SnAuLa₂ (Amm2) by r²SCAN => C11 87.0 GPa, C12 52.6 GPa, C13 41.2 GPa, C22 87.1 GPa, C23 45.7 GPa, C33 90.2 GPa
HfCl₄ (P2/c) by r2SCAN+rVV10 => C11 22.4 GPa, C12 7.0 GPa, C13 6.7 GPa, C22 22.0 GPa, C23 8.1 GPa, C33 40.6 GPa
Ba7Ag(BO3)6 (P-1) by r²SCAN => C45 -1.2 GPa, C46 2.1 GPa, C56 0.1 GPa
BiLa₃PO (P2₁/m) by r2SCAN+rVV10 => C46 1.1 GPa
C₆H₈CdI₂N₄ (C2/c) by r2SCAN+rVV10 => C44 5.6 GPa, C55 4.7 GPa, C66 0.3 GPa, C15 -5.5 GPa, C25 1.5 GPa, C35 -0.7 GPa
ZnAuAg₂ (I4/mmm) by r²SCAN => C11 147 GPa, C12 87.1 GPa, C13 112 GPa, C33 119 GPa, C44 53.4 GPa, C66 23.1 GPa
Bi₄La₅S (Immm) by r2SCAN+rVV10 => C11 99.9 GPa, C12 15.5 GPa, C13 57.6 GPa, C22 139 GPa, C23 15.2 GPa, C33 101 GPa
ScFeIn5 (P4/mmm) by r²SCAN => C11 120 GPa, C12 29.9 GPa, C13 50.7 GPa, C33 114 GPa, C44 32.1 GPa, C66 32.3 GPa
NaCHN₄·H₂O (Pmma) by r2SCAN+rVV10 => C44 20.0 GPa, C55 3.3 GPa, C66 9.1 GPa
Zr5Mo (C2/m) by r²SCAN => C44 34.3 GPa, C55 43.7 GPa, C66 38.9 GPa, C15 1.0 GPa, C25 2.2 GPa, C35 9.7 GPa
Mg₆Sb₅ (R3̄c) by r2SCAN+rVV10 => C11 52.7 GPa, C12 42.0 GPa, C13 34.2 GPa, C33 75.7 GPa, C44 9.2 GPa, C14 -6.3 GPa
BiNiIn2S6 (P21/m) by r2SCAN+rVV10 => C11 54.2 GPa, C12 17.7 GPa, C13 26.3 GPa, C22 103 GPa, C23 27.7 GPa, C33 72.3 GPa